compound, symmetry, case, method, remark, result
CH3N(CH2)CH2CN(CH)CH3 adsorbed on Al/Co-terminated CoAl(110), -, -, rev-vdW-DF2, -, net Bader charge on the adsorbate -0.98 e; work function change on adsorption (one adsorbate per 0.91 nm²) -1.80 eV; highest harmonic wavenumber of the adsorbate 3053 cm-1
amorphous SiO2 surface with an OH density of 4.1 nm⁻², -, "reaction O-H* + (O)2Al(OiPr)* → (O)3Al* + iPrOH (later ligand exchange; following O-H* + AlMe2(OiPr) → O-AlMe(OiPr)* + CH4 and then O-H* + O-AlMe(OiPr)* → (O)2Al(OiPr)* + CH4; the grafted Al is bonded to two O, one OH and one Si of the surface), surface cell area 1.45 nm²", ωB97M-V//r2SCAN+rVV10, r2SCAN+rVV10 missed its lab check on barriers; one patch of a glass that a learned potential made, "activation barrier 0.60 eV; reverse barrier (from the adsorbed products) 0.42 eV; overall barrier (largest rise from any state to a later one, desorption included) 2.44 eV"
gaseous MoF2Cl, -, name: chlorodifluoromolybdenum, CCSD(T)//ωB97X-D3(BJ), not checked against measurements, vertical ionization energy 9.61 eV; adiabatic ionization energy 9.25 eV; vertical electron affinity 1.26 eV; adiabatic electron affinity 1.74 eV; anion vertical detachment energy 2.70 eV
cyclo[CH(SiI3)CHCHCHCH] adsorbate on the Si-terminated (10-12) surface of NbSi2, -, -, rev-vdW-DF2, -, zero-point energy change on adsorption 0.01 eV; net Bader charge on the adsorbate -1.34 e; work function change on adsorption (one adsorbate per 1.53 nm²) -0.60 eV; highest harmonic wavenumber of the adsorbate 3116 cm-1
gas-phase ion-pair formation e⁻ + MoCl3(OiPr) → MoCl3⁻ + OiPr⁺ (rearranged) + e⁻, -, -, PBE0-D3(BJ)//ωB97X-D3(BJ), not checked against measurements, thermochemical threshold energy at 0 K 6.59 eV
otherwise H-covered Si(110), -, "reaction NH3(g) → NH2* + H* (dissociative adsorption) at two top atoms that surface each other across a trough (bare Si and bare Si), 1.25 nm² cell", r2SCAN+rVV10, -, length of the new N-Si bond in the product 1.73 Å; length of the new H-Si bond in the product 1.49 Å
"loss of one Br atom from adsorbed Al(CH3)Br2 to the surface, forming Al(CH3)Br* and Br*, on Al-terminated Al3Ti(110)", -, -, harmonic transition-state theory on rev-vdW-DF2, this method missed its lab check on barriers, "log10 of the forward rate constant in s⁻¹ (200 °C) 11.2; log10 of the forward rate constant in s⁻¹ (300 °C) 11.4; log10 of the forward rate constant in s⁻¹ (400 °C) 11.6; log10 of the backward rate constant in s⁻¹ (300 °C, per site at unit coverages) 12.3; log10 of the reaction probability per collision from the gas (300 °C) 0.0"
gas-phase reaction CF3Cl → CF3 + Cl, -, -, CCSD(T)//PBE0-D3(BJ), -, bond dissociation enthalpy at 298 K 356.9 kJ/mol
amorphous oxide with a metal composition of In:Ga:Zn = 4:2:3, -, "O atom (bonded to 2 In and 2 Zn; 3.24 Å from the defect) at an O vacancy holding one H (charge +1; as H on metal; the missing O was bonded to 3 In and 1 Zn; nearest metals In at 2.1 Å, In at 2.3 Å, Zn at 2.4 Å, In at 2.7 Å and Zn at 3.1 Å)", DFT-r2SCAN, such values missed their lab check; a learned potential made the glass, quadrupole coupling C_Q of ¹⁷O 2.38 MHz; field-gradient asymmetry η 0.54
EtI adsorbed on bare Co(0001), -, "coverage 1.19 per nm², reacted: split into C2H5 (on Co) and I (on Co), 1 I-C bond opened", vdW-DF2, the same calculation in r2SCAN+rVV10 missed its lab check; other products may be lower, reactive adsorption energy from the gas (negative if exothermic) -1.31 eV
the gas-phase dissociation Ti(MeCp)I3 → TiI3 + MeCp, -, -, ωB97M-V//ωB97X-D3(BJ), not checked against measurements; the double hybrid and the other functionals disagree, bond dissociation energy at 0 K 3.16 eV
gaseous HfF4(NH3)⁺, -, "doublet, in loosely held pieces, cation of: amminetetrafluorohafnium", ωB97X-D3(BJ), -, zero-point energy 1.148 eV
wurtzite OZn, #186, "Sn_Zn, charge +1, spin 1/2, about C3v symmetry, nucleus: Zn with 4 O at 1.95 to 2.04 Å, 3.31 Å from the atom with the most spin, mean of 3 alike", r2SCAN on HSE06 geometries, probably depends on the cell's size; the isotropic part lacks core polarization, isotropic ⁶⁷Zn hyperfine coupling a 16.1 MHz; axial ⁶⁷Zn hyperfine coupling b (A∥ = a + 2b) 0.22 MHz
electron-induced ion-pair dissociation of gaseous RuH(CO)2 into CO⁺ and RuH(CO)⁻, -, -, r2SCAN-D4//ωB97X-D3(BJ), not checked against measurements; a ground state's spin is unsure, thermochemical threshold energy at 0 K 15.04 eV
Ti(N(CH3)2)4 adsorbed on Si-terminated TiSi(210) (axes b < c < a), -, -, rev-vdW-DF2, "some starts fell apart, so it may be short-lived", shortest bond from adsorbate Ti to surface Si 2.62 Å; shortest bond from adsorbate N to surface Ti 2.13 Å; longest Ti-N bond length within the adsorbate 2.33 Å; longest C-N bond length within the adsorbate 1.48 Å
w-GaN:Sc with Sc at 66.7% of cation sites, -, "zero pressure, single Sc32Ga16N48 SQS realization, lowest switching path found with all atoms free to move independently, 48 f.u.", r2SCAN+rVV10, -, volume per cation site (at the transition state) 25.12 Å³; c/a ratio (at the transition state) 1.276; calculated band gap (at the transition state) 1.56 eV